Computed values

DFT (PBE) predicts that monoclinic Ge$_{3}$Si$_{3}$N$_{8}$ in C2, monoclinic (biaxially strained by +2% in the (010) plane, cell otherwise fixed) has an average in-plane stress (σ$_{xx}$ + σ$_{yy}$)/2 (tensile > 0) of 9.042 GPa.
DFT (PBEsol) gives rhombohedral CrCuS$_{2}$ in R3m, rhombohedral ((0001)-plane biaxial strain: +3%) (remark: doubtful) an average in-plane stress (σ$_{xx}$ + σ$_{yy}$)/2 (tensile > 0) of 4.413 GPa.
rev-vdW-DF2 gives monoclinic Mo$_{4}$SeTe$_{7}$ in Pm, monoclinic ((001)-plane biaxial strain: -1.5%) an average in-plane stress (σ$_{xx}$ + σ$_{yy}$)/2 (tensile > 0) of -2.472 GPa.
DFT (PBE) gives Si5P6O25 in R-3 (+3.6% biaxial strain in the (0001) plane, other dimensions held) an average in-plane stress (σ$_{xx}$ + σ$_{yy}$)/2 (tensile > 0) of 6.115 GPa.
DFT (PBE) predicts that HfSi3O8 in P2 (-1.5% biaxial strain in the (001) plane) has an average in-plane stress (σ$_{xx}$ + σ$_{yy}$)/2 (tensile > 0) of -8.133 GPa.
DFT-LDA predicts that orthorhombic In$_{4}$NAs$_{3}$ in Pmm2, orthorhombic ((010)-plane biaxial strain: +2%) has an average in-plane stress (σ$_{xx}$ + σ$_{yy}$)/2 (tensile > 0) of 2.481 GPa.
DFT (PBE) predicts that tetragonal Ti$_{4}$Ca$_{2}$SrBaO$_{12}$ in I4/mmm, tetragonal (biaxially strained by +3% in the (001) plane, cell otherwise fixed) has an average in-plane stress (σ$_{xx}$ + σ$_{yy}$)/2 (tensile > 0) of 10.27 GPa.
r2SCAN meta-GGA predicts that trigonal Sn$_{2}$GeTe$_{3}$ in P$\bar{3}$m1, trigonal ((11$\bar{2}$0)-plane biaxial strain: +1%) has an average in-plane stress (σ$_{xx}$ + σ$_{yy}$)/2 (tensile > 0) of 0.977 GPa.
DFT (PBEsol) gives tetragonal Nb$_{3}$TiCN$_{3}$ in P4/mmm, tetragonal ((001)-plane biaxial strain: -1%) an average in-plane stress (σ$_{xx}$ + σ$_{yy}$)/2 (tensile > 0) of -7.583 GPa.
DFT (PBEsol) predicts that rhombohedral In$_{3}$ScO$_{6}$ in R3, rhombohedral (biaxially strained by +3% in the (0001) plane, cell otherwise fixed) has an average in-plane stress (σ$_{xx}$ + σ$_{yy}$)/2 (tensile > 0) of 11.42 GPa.
PET-OMAD-S (machine-learned potential) predicts that trigonal Nb$_{2}$CN in P3m1, trigonal (biaxially strained by +3% in the (0001) plane, cell otherwise fixed) (remark: doubtful: it relaxed to a cell whose proportions differ from the given one's by over 8%) has an average in-plane stress (σ$_{xx}$ + σ$_{yy}$)/2 (tensile > 0) of 11.65 GPa.
DFT (PBEsol) predicts that rhombohedral GaInSc$_{2}$O$_{6}$ in R3, rhombohedral (biaxially strained by +2% in the (11$\bar{2}$0) plane, cell otherwise fixed) has an average in-plane stress (σ$_{xx}$ + σ$_{yy}$)/2 (tensile > 0) of 7.363 GPa.
DFT (PBEsol) predicts that MgGeO3 in C2/m (-2% biaxial strain in the (001) plane) has an average in-plane stress (σ$_{xx}$ + σ$_{yy}$)/2 (tensile > 0) of -5.863 GPa.
DFT (PBE) predicts that BaSrHf2O6 in P4/mmm (+2% biaxial strain in the (001) plane, other dimensions held) has an average in-plane stress (σ$_{xx}$ + σ$_{yy}$)/2 (tensile > 0) of 7.162 GPa.
DFT (PBEsol) gives tetragonal MoWO$_{6}$ in P4cc, tetragonal ((001)-plane biaxial strain: -2.4%) an average in-plane stress (σ$_{xx}$ + σ$_{yy}$)/2 (tensile > 0) of -4.457 GPa.
DFT (PBEsol) gives FeAsS in P21/c (-2.25% biaxial strain in the (001) plane) an average in-plane stress (σ$_{xx}$ + σ$_{yy}$)/2 (tensile > 0) of -10.43 GPa.
DFT (PBEsol) predicts that GeSiN2O in Cc (-1.5% biaxial strain in the (010) plane) has an average in-plane stress (σ$_{xx}$ + σ$_{yy}$)/2 (tensile > 0) of -3.958 GPa.
DFT (PBEsol) gives AuCu3-type Sn$_{3}$Th in Pm$\bar{3}$m, cubic ((001)-plane biaxial strain: -3%) an average in-plane stress (σ$_{xx}$ + σ$_{yy}$)/2 (tensile > 0) of -3.114 GPa.
DFT (PBEsol) predicts that monoclinic SiGe$_{5}$N$_{8}$ in Pm, monoclinic ((001)-plane biaxial strain: -2.4%) has an average in-plane stress (σ$_{xx}$ + σ$_{yy}$)/2 (tensile > 0) of -9.194 GPa.
r2SCAN meta-GGA gives rhombohedral Ge$_{7}$SeTe$_{6}$ in R3, rhombohedral (biaxially strained by -3.6% in the (0001) plane, cell otherwise fixed) an average in-plane stress (σ$_{xx}$ + σ$_{yy}$)/2 (tensile > 0) of -4.737 GPa.
DFT (PBE) predicts that cubic InF$_{3}$ in Pm$\bar{3}$m, cubic ((110)-plane biaxial strain: -3%) has an average in-plane stress (σ$_{xx}$ + σ$_{yy}$)/2 (tensile > 0) of -4.531 GPa.
r2SCAN meta-GGA predicts that monoclinic NbTa$_{3}$N$_{4}$O$_{4}$ in Cm, monoclinic ((100)-plane biaxial strain: -2%) has an average in-plane stress (σ$_{xx}$ + σ$_{yy}$)/2 (tensile > 0) of -7.024 GPa.
r2SCAN meta-GGA gives trigonal NbHf$_{2}$O$_{6}$ in P$\bar{3}$m1, trigonal (biaxially strained by +3% in the (0001) plane, cell otherwise fixed) an average in-plane stress (σ$_{xx}$ + σ$_{yy}$)/2 (tensile > 0) of 15.68 GPa.
r2SCAN meta-GGA gives orthorhombic Sn$_{4}$Cu in Ccce, orthorhombic (biaxially strained by +3% in the (010) plane, cell otherwise fixed) an average in-plane stress (σ$_{xx}$ + σ$_{yy}$)/2 (tensile > 0) of 3.732 GPa.